At the PBEsol level, Ti₂CrIr₂NiAl₂ in P-4m2 (on the lattice of Ti2CrIr2NiGa2) shows a density of states within about 0.2 eV of the Fermi level of 0.544 states/eV per atom, a spin polarisation near the Fermi level of -32.50 %, a largest spin moment on one atom of 1.410 μB, a magnetocrystalline anisotropy (positive for an easy axis) of -0.053 meV/atom, a magnetocrystalline anisotropy per volume (positive for an easy axis) of -0.634 MJ/m³ and an orbital moment of the most magnetic element of 0.034 μB.
According to PBEsol, ZnNi₅ in P-62m has a formation energy of -0.06 eV per atom.
At the r²SCAN level, Ni₂SiS₄ in Fd-3m shows a volume of 15.7 Å³ per atom.
At the SOGGA11 level, Ta₄RhSn in I422 shows a density of states within about 0.2 eV of the Fermi level of 0.870 states/eV per atom.
At the MACE-MPA-0 (machine-learned potential) level, Hf₄Ru₅Li in P4/mmm shows a lowest optical phonon at the zone centre (negative if imaginary) of 41.25 cm⁻¹.
At the rVV10 level, C₆H₅FN₂ in P-1 (remark: doubtful) shows an electron effective mass of 5.07 electron masses.
At the r²SCAN level, SrCu₃Al₂ in P6/mmm shows a volume of 17.1 Å³ per atom.
According to r2SCAN+rVV10, InBN₂ in C2/m has an electron effective mass of 0.25 electron masses.
According to DD-r2SCANH, selenium dioxide in Fm-3m has a calculated smallest direct gap of 1.974 eV.
According to SevenNet-0 (machine-learned potential), PtNi6Au in P4/mmm (-2.25% biaxial strain in the (001) plane) has an energy relative to the unstrained cell of 5.941 meV/atom and a mean in-plane stress, positive in tension of -3.660 GPa.
According to rVV10, C₄H₉NO₄Se in Pc has a formation energy of -0.61 eV per atom.
According to MACE-MPA-0 (machine-learned potential), silver metagermanate in Imm2 (remark: without LO-TO splitting) has a highest zone-center phonon of 723 cm⁻¹.
According to CAM-B3LYP+SOC, KLuTe₂ in P6₃/mmc has a calculated smallest direct gap of 5.366 eV, a shear modulus (Hill average) of 18.81 GPa, a Young's modulus (Hill average) of 46.80 GPa, an elastic constant C11 of 61.82 GPa, an elastic constant C12 of 18.33 GPa and an elastic constant C13 of 15.39 GPa.
According to PBEsol, SnGeSSe in Pmmn has a volume of 22.4 Å³ per atom.
At the vdW-DF-C09 level, CaMnF₆ in Fm-3m shows a formation energy of -3.09 eV per atom.
According to HISS, Nb₈Au in I4/mmm has a calculated band gap of 0.00 eV.
According to LDA, C₁₆H₂Br₂F₁₀N₄ in P-1 (at 4 GPa) has a hole mass (harmonic mean over directions) of 2.094 m_e.
According to rVV10, C₂₆H₁₀F₄S₄ in P2₁/c (at 1.5 GPa) has a lowest optical phonon at the zone centre (negative if imaginary) of 25.32 cm⁻¹.
According to MACE-MPA-0 (machine-learned potential), MgZnHg₂Te₄ in I-42m (+3% biaxial strain in the (001) plane) has a volume of 35.2 Å³ per atom.
According to r²SCAN, Al2SiSe in I-42d (at 4 GPa) has a volume of 22.1 Å³ per atom.
According to PBEsol, YAuOS in Cmme has a calculated band gap of 0.33 eV.
According to r²SCAN, Cd₄Pd₂GaAl in P-6m2 (+2.4% biaxial strain in the (0001) plane) has a volume of 19.1 Å³ per atom.
At the PBEsol+DMFT level, MnCr₂SiSe₆ in R3 shows a largest lasting moment of a d shell in the paramagnet of 4.367 μB and a largest instantaneous moment of a d shell of 4.423 μB.
At the r²SCAN level, BaCaCo2Si2 in P4mm shows a density of states within about 0.2 eV of the Fermi level of 0.525 states/eV per atom.